DFT results

Crystal; Space group; Case; Method; Remark; Result
anatase-type TiO₂ with Ce occupying 2 of the Ti sites in 8 formula units; -; one SQS supercell relaxed to zero stress, P-1 symmetry, parent anatase axes, a ≤ b; r²SCAN+rVV10; "not checked against measurements; the anatase cell is partly reconstructed"; "unit-cell edge length a 3.725 Å; lattice parameter b 3.845 Å; cell parameter along the c axis 10.607 Å; V/f.u. 37.32 Å3; max. cell-angle deviation from 90° 10.3 deg"
Hf₃Ni₄Ge₄; Immm, orthorhombic; cell setting with a < b < c; DFT (r2SCAN); -; "lattice parameter along the a axis 3.889 Å; lattice parameter b 6.472 Å; unit-cell edge length c 12.829 Å"